Simulation summary

formula  system  functional  remark  relative permittivity ε_r in the c direction from the D–E chord between ±1 MV/cm  P_ind (1 MV/cm, c axis, stiffer polarity) [μC/cm2]  electrostatic energy density stored under a c-axis field of 1 MV/cm in the stiffer sense [J/cm³]  field-induced polarization at 1 MV/cm along c (softer field polarity) [μC/cm2]  ESD at 1 MV/cm (along c, softer polarity) [J/cm³]
rutile TiO2 with 1 Ti replaced by Dy and 1 interstitial hydrogen in a supercell of 8 formula units  stress-free P1 phase, most stable arrangement tested, ideal rutile frame with a ≤ b, single-domain state at fixed strain and 0 K  DFT-LDA  the same calculation in r2SCAN+rVV10 missed its lab check; undoped rutile TiO2 comes out much too soft  74.0  6.35  3.14  6.58  3.30